Computed values

## AgIn (P6̄m2)
PET-MAD-S 1.6 (machine-learned potential) results
volume: 20.6 Å³ per atom

## Al₃In (I4/mmm)
DFT-PBE results
volume: 19.3 Å³ per atom